Computed values

DFT-PBEsol gives Mn-doped Σ5 (210)[001] symmetric tilt grain boundary in fcc Rh (substituting for Rh, 6.19 solute atoms per nm²) a Mn dopant magnetic moment of 3.73 μB.